## Ca5Ga2N4 in Cmce
r2SCAN meta-GGA results
3d-projected local density of states at the Fermi level per eV per calcium atom: 0.19
4s-projected local density of states at the Fermi level per eV per gallium atom: 0.028
4p-projected local density of states at the Fermi level per eV per gallium atom: 0.15
2p-projected local density of states at the Fermi level per eV per nitrogen atom: 0.13

## PuNi4Au in F-43m
r2SCAN meta-GGA results
5d orbital population per Au atom (occupied states): 9.5
barycentre of the filled part of the Au 5d band referenced to the Fermi energy: -4.85 eV